Calculated properties

Formula  Method  Separation work [J/m2]  Closest atomic contact across the interface [Å]  Interfacial dipole [eV]
InSb(100) (F$\bar{4}$3m)/CuBS$_{2}$(103) (I$\bar{4}$2d)  r2SCAN+rVV10  0.63  2.58  -0.31